Q: What does r2SCAN give for the 193Ir Mössbauer spectrum of La4Ir2Sn (Cmcm)?
A: The quadrupole splitting (Ir) is 3.52 mm/s, the field gradient Vzz (Ir) is 22.8 ×10²¹ V/m² and the field gradient's asymmetry (Ir) is 0.11.

Task: estimate the r2SCAN result for the 193Ir Mössbauer spectrum of Ir$_{4}$BaB$_{4}$ (P4$_{2}$/n).
Answer: quadrupole splitting (Ir) -1.75 mm/s, field gradient Vzz (Ir) -11.2 ×10²¹ V/m² and field gradient's asymmetry (Ir) 0.29

Q: What does r2SCAN give for the 193Ir Mössbauer spectrum of Al$_{2}$ZnIr$_{2}$NiHf$_{3}$ (Amm2)?
A: The quadrupole splitting (Ir) is 5.97 mm/s, the field gradient Vzz (Ir) is 38.7 ×10²¹ V/m² and the field gradient's asymmetry (Ir) is 0.10.

Task: estimate the r2SCAN result for the 193Ir Mössbauer spectrum of IrNa$_{2}$H$_{2}$F$_{8}$ (C2/m).
Answer: quadrupole splitting (Ir) -5.52 mm/s, field gradient Vzz (Ir) -35.8 ×10²¹ V/m² and field gradient's asymmetry (Ir) 0.00

Q: What does r2SCAN give for the 193Ir Mössbauer spectrum of IrYH$_{3}$ (Cmcm)?
A: The quadrupole splitting (Ir) is 3.26 mm/s, the field gradient Vzz (Ir) is 21.1 ×10²¹ V/m² and the field gradient's asymmetry (Ir) is 0.03.

Q: What does r2SCAN give for the 193Ir Mössbauer spectrum of IrSr$_{4}$Ba (C2/c)?
A: The quadrupole splitting (Ir) is 0.78 mm/s, the field gradient Vzz (Ir) is 4.79 ×10²¹ V/m² and the field gradient's asymmetry (Ir) is 0.56.

Task: estimate the r2SCAN result for the 193Ir Mössbauer spectrum of BaRhIr2Ga4 (R-3m).
Answer: quadrupole splitting (Ir) -0.06 mm/s, field gradient Vzz (Ir) -0.36 ×10²¹ V/m² and field gradient's asymmetry (Ir) 0.00

Task: estimate the r2SCAN result for the 197Au Mössbauer spectrum of Ti2AuC (R-3m).
Answer: quadrupole splitting (Au) -3.08 mm/s, field gradient Vzz (Au) -29.0 ×10²¹ V/m² and field gradient's asymmetry (Au) 0.00